Q: What does DFT-LDA give for Ni3Pt6Nb2Sc [C2/m] (remark: doubtful: it includes the strain energy of another functional's geometry)?
A: The mixing enthalpy with respect to P4/mmm ScPt2Ni and P4/mmm NbPt2Ni is -62.39 meV per atom.